Simulation summary

formula  functional  remark  activation energy relative to the separately adsorbed reactants [eV]
the reaction HCOOH* + O* → HCOO* + OH* on Ru(0001)  optB88-vdW//rev-vdW-DF2  the same calculation in rev-vdW-DF2 missed its lab check  0.44
reaction of adsorbed cyclo[C(CHCH)CHCHCHCH] with adsorbed O to adsorbed cyclo[C(CHC)CHCHCHCH] and OH on Mo(110)  rev-vdW-DF2  this method missed its lab check  1.30